Crystal  System  Functional  Pt-Cl distance (breaking bond) [Å]  Pt-Cl Mayer bond order (breaking bond)  H-H distance (breaking bond) [Å]  H-H Mayer bond order (breaking bond)  Pt-H distance (forming bond) [Å]  Pt-H Mayer bond order (forming bond)
PtHCl(CO)2 + H2 → PtH2(CO)2 + HCl protolysis transition state in the gas phase  singlet path  ωB97X-D3(BJ)  2.71  0.33  0.95  0.43  1.77  0.45